{"formula": "BaClBr", "sg": "P4/nmm", "case": "(100) surface, 12.3 Å film", "xc": "SCAN", "computed band gap Eg [eV]": 5.25}